Σ5(310) Cu GB with S_i at site 1 by r2SCAN (our DFT code, on a learned potential's structure) → RA product 0.9259 fΩ m²
Σ3(112) GB in pure Mo by LDA (CP2K, unrelaxed, minimal basis) → RA product 0.3773 fΩ m²
(101̄2) grain boundary in ruthenium with oxygen occupying interstice 1 and replacing the host atom at the spacious site by LDA (CP2K, on a learned potential's structure) → RA product 0.7106 fΩ m²
S-doped Mo Σ13(320) GB (substitutional, open site + tight site) by r2SCAN (our DFT code, on a learned potential's structure) → RA product 1.021 fΩ m²